DFT results

Within HSEsol, lanthanum manganese aluminum oxide (La2MnAlO6) (P4/mmm, No. 123) is found to have a theoretical bandgap of 0.00 eV.
Within PET-OMAD-S+D3(BJ) (machine-learned potential), cadmium zinc selenide (CdZnSe2) (P3m1, No. 156) is found to have a wavenumber of the lowest-lying optical phonon at the Brillouin zone centre (negative if imaginary) of 37.16 cm-1.
zinc lead sulfide (ZnPbS2) (P4mm, No. 99) was studied in GGA-PBE, where its electronic DOS in a window of about ±0.2 eV centered on the Fermi energy equals 0.131 states/eV per atom.
Within GLLB-SC, Sn5Ge3O8 (Cm, No. 8) (at 1 GPa) is found to have an average electron effective mass of 0.39 m_e.